Q: What does rev-vdW-DF2//r2SCAN+rVV10 give for the reaction RuO4 → RuO3* + O* at a full inhibitor layer of diethyl sulfide (bound by Et2S → C2H5S* + C2H5*; 2.2 per nm²) on bare TiN(100) surface (1.78 nm² cell) (remark: not checked against measurements; an unconfirmed saddle; its electronic state is in doubt; other bonds change too)?
A: The activation barrier (from the adsorbed state) is 0.09 eV.

Task: estimate the rev-vdW-DF2//r2SCAN+rVV10 result for the reaction Mo(CO)6 → MoC6O6* (in which its C bonds to the surface's O) on bare amorphous HfO2 surface (1.19 nm² cell) (remark: r2SCAN+rVV10 missed its lab check on barriers; one patch of a glass that a learned potential made).
Answer: activation barrier (from the adsorbed state) 0.45 eV and transition-state energy (relative to the separated reactants) -0.40 eV

Q: What does RPBE//r2SCAN+rVV10 give for the reaction SiC4H10* + SiC4H9* + H* → Si2C4H11* + C4H9* at a full inhibitor layer of butylsilane (bound by SiH3(nBu) → SiC4H10* + H2; 6.3 per nm²) on bare Ru(0001) (1.57 nm² cell) (remark: r2SCAN+rVV10 missed its lab check on layers' densities and losses)?
A: The activation barrier is 2.69 eV.

Task: estimate the r2SCAN+rVV10 result for the reaction Ru(EtCp)* + H2 → RuH* + EtCpH on Si(100)-(2×1), with one H on each dimer atom, carrying the product of Si-H* + Ru(EtCp)(dmpd) → Si-Ru(EtCp)* + Hdmpd (1.18 nm² cell) (remark: not checked against measurements; the reference surface relaxed to a lower form; the saddle may be that of another motion).
Answer: activation barrier (from the adsorbed state) 0.41 eV, transition-state energy (relative to the separated reactants) 0.16 eV and largest barrier from a minimum on the path itself 0.99 eV

Task: estimate the HSE06-D3(BJ)//r2SCAN+rVV10 result for the reaction Si-H* + Hf(NMe2)4 → Si-NMe2* + HfH(NMe2)3 (Hf(NMe2)4 = tetrakis(dimethylamido)hafnium) on β-Si3N4(0001) with Si-H and NH surface densities of 6.0 and 6.0 nm⁻² (1.50 nm² cell) (remark: r2SCAN+rVV10 missed its lab check on barriers).
Answer: activation barrier (from the adsorbed state) 1.28 eV and transition-state energy (relative to the separated reactants) 0.30 eV

Task: estimate the RPBE//r2SCAN+rVV10 result for the reaction C2H3O2* + H2 → AcOH + H* at a full inhibitor layer of acetic acid (bound by AcOH → C2H3O2* + ½ H2; 6.8 per nm²) on clean Co(0001) (1.47 nm² cell) (remark: r2SCAN+rVV10 missed its lab check on layers' densities and losses; includes a rearrangement of the surface).
Answer: activation barrier (from the adsorbed state) 0.22 eV

Task: estimate the HSE06-D3(BJ)//r2SCAN+rVV10 result for the reaction RuCpEt(CO)2 → Ru(C5H5)(CO)2* + Et* (RuCpEt(CO)2 = dicarbonyl(cyclopentadienyl)(ethyl)ruthenium) on Co native oxide surface model: wurtzite CoO(0001), 5.7 OH/nm², all bridging (1.40 nm² cell) (remark: r2SCAN+rVV10 missed its lab check on barriers; a lower path may exist; the saddle may be that of another motion).
Answer: activation barrier (from the adsorbed state) 2.23 eV and transition-state energy (relative to the separated reactants) 1.40 eV

Q: What does HSE06-D3(BJ)//r2SCAN+rVV10 give for the reaction F* + MoOCl4 → Cl* + MoOFCl3 on amorphous SiO2 with 4.1 × 10¹⁴ F atoms/cm² (1.45 nm² cell) (remark: r2SCAN+rVV10 missed its lab check on barriers; a higher saddle may lie on the way; one patch of a glass that a learned potential made; the slab has a lower form)?
A: The activation barrier (from the adsorbed state) is 1.46 eV and the transition-state energy (relative to the separated reactants) is 0.58 eV.

Q: What does r2SCAN+rVV10 give for the reaction O-H* + HfCl4 → O-HfCl3* + HCl on GaN(0001) with 3/4 ML OH and 1/4 ML H2O on the top-layer Ga atoms (1.05 nm² cell) (remark: this method missed its lab check on barriers; a lower path may exist; includes a surface proton's move; other bonds change too; the polar slab has an unscreened field; the slab has a lower form)?
A: The activation barrier (from the adsorbed state) is 0.31 eV.

Task: estimate the r2SCAN+rVV10 result for the reaction MoOF3* + H2 → MoHOF2* + HF on Cu2O(100) surface with 5.6 bridging OH per nm² (a model of copper's native oxide), on which O-H* + MoOF4 has given O-MoOF3* + HF, carrying that product (1.43 nm² cell) (remark: not checked against measurements; the precursor's own reaction is doubtful).
Answer: activation barrier (from the adsorbed state) 1.10 eV, transition-state energy (relative to the separated reactants) 1.00 eV, reaction energy (from the separated reactants to the adsorbed products) 0.90 eV, reaction energy (from the separated reactants to the separated products) 1.40 eV and desorption energy of the gaseous product 0.50 eV

Q: What does ωB97M-V//r2SCAN+rVV10 give for the reaction O-H* + Si3H8 → O-SiH(SiH3)2* + H2 on OH-terminated amorphous Al2O3 (7.2 OH nm⁻²) (1.11 nm² cell) (remark: r2SCAN+rVV10 missed its lab check on barriers; a higher saddle may lie on the way; an unconfirmed saddle; includes a surface proton's move; one patch of a glass that a learned potential made; other bonds change too; the slab has a lower form)?
A: The activation barrier (from the adsorbed state) is 1.39 eV.

Q: What does r2SCAN+rVV10 give for the reaction [C4H9S]* + Mo(PhEt)2 → [C4H9S]Mo(PhEt)* + PhEt (Mo(PhEt)2 = bis(ethylbenzene)molybdenum) at a full inhibitor layer of butanethiol (bound by BuSH → C4H9S* + ½ H2; 6.1 per nm²), less one molecule per cell, on clean W(110) (1.48 nm² cell) (remark: not checked against measurements; from a constrained structure, not a true saddle; the reference layer relaxed to a lower form)?
A: The activation barrier (from the adsorbed state) is 5.48 eV.